Calculated properties

With DFT (PBE), we obtain for CuMgAlAs₂ (Pmmm) a mass per unit volume of 3.885 g/cm3, a nearest-neighbor distance averaged over all atoms of 2.578 Å, a lattice parameter a of 3.699 Å, a cell parameter along the b axis of 4.362 Å, a cell length c of 7.010 Å and an average distance from the Mg site to its 8 nearest neighbors of 2.814 Å.
Calculations on FeRu3Zn2Si2 (I4mm) with DFT (PBE) yield a mass per unit volume of 8.742 g/cm3, a nearest-neighbor distance averaged over all atoms of 2.509 Å, a lattice parameter a of 4.139 Å, a cell length c of 12.11 Å and an average distance from the Si site to its 8 nearest neighbors of 2.478 Å.